{"compound": "rhombohedral Bi2Se3", "space_group": "R-3m", "system": "Lu substituting for Bi, 1 in 14", "method": "rVV10", "cell length a [Å]": 4.219, "unit cell dimension c [Å]": 29.13, "avg. dopant–NN distance (6 neighbors) [Å]": 2.873, "relative variation of the volume per atom [%]": -0.584}